Calculated properties

Compound & Symmetry & System & Method & Result \\
\hline
(11$\bar{2}$0) LuAlO$_3$ surface & R3c & 7.9 Å thin film & PBE+D4 & valence band maximum below the vacuum level 6.1 eV \\
(001) TaB surface & Fm$\bar{3}$m & 18.4 Å thin film & PET-OMat-S (machine-learned potential) & surface formation energy 2.1 J m⁻² \\